First-principles data

| Compound | Space group | Theory | Result |
|---|---|---|---|
| MoSr<sub>3</sub>N<sub>4</sub> | Pmn2<sub>1</sub> | r2SCAN shifted to the HSE06 gap | static refractive index n(0) 2.26; optical dielectric constant 5.13; n(589 nm) 2.38; optical birefringence (λ → ∞) 0.046; birefringence at 589 nm 0.058; Abbe number 14 |
| PbSb2O6-type calcium metaantimonate | P-31m | r2SCAN shifted to the HSE06 gap | static refractive index n(0) 1.81; optical dielectric constant 3.28; n(589 nm) 1.84; optical birefringence (λ → ∞) 0.063; birefringence at 589 nm 0.066; Abbe number 47 |
| UCeRb<sub>2</sub>O<sub>6</sub> | Fm-3m | r2SCAN shifted to the HSE06 gap | static refractive index n(0) 2.09; optical dielectric constant 4.37; n(589 nm) 2.17; Abbe number 18; E<sub>onset</sub> (direct absorption, α = 1/μm) 3.90 eV; calculated energy difference ΔE (absorption onset minus band gap) 0.27 eV |
| IrLiRb<sub>2</sub>Cl<sub>6</sub> | P-3m1 | r2SCAN+rVV10 shifted to the HSE06 gap | static refractive index n(0) 1.81; optical dielectric constant 3.28; n(589 nm) 1.85; optical birefringence (λ → ∞) 0.006; birefringence at 589 nm 0.006; Abbe number 33 |
| Sb<sub>2</sub>OSe<sub>2</sub> | C2/m | r2SCAN+rVV10 shifted to the HSE06 gap | static refractive index n(0) 3.26; optical dielectric constant 10.6; n(589 nm) 3.88; optical birefringence (λ → ∞) 0.351; birefringence at 589 nm 0.577; E<sub>onset</sub> (direct absorption, α = 1/μm) 1.55 eV |
| HeAs2O3 | Fd-3m | r2SCAN+rVV10 shifted to the HSE06 gap | static refractive index n(0) 1.83; optical dielectric constant 3.34; n(589 nm) 1.86; Abbe number 34; E<sub>onset</sub> (direct absorption, α = 1/μm) 5.51 eV; calculated energy difference ΔE (absorption onset minus band gap) 0.23 eV |
| C<sub>7</sub>H<sub>8</sub>MnO<sub>7</sub> | P3<sub>2</sub>21 | r2SCAN+rVV10 shifted to the HSE06 gap | static refractive index n(0) 1.65; optical dielectric constant 2.73; n(589 nm) 1.70; optical birefringence (λ → ∞) 0.055; birefringence at 589 nm 0.046; Abbe number 19 |
| PtBi<sub>2</sub>SrO<sub>6</sub> | R3 | r2SCAN shifted to the HSE06 gap | static refractive index n(0) 2.43; optical dielectric constant 5.90; n(589 nm) 2.58; optical birefringence (λ → ∞) 0.044; birefringence at 589 nm 0.055; E<sub>onset</sub> (direct absorption, α = 1/μm) 2.67 eV |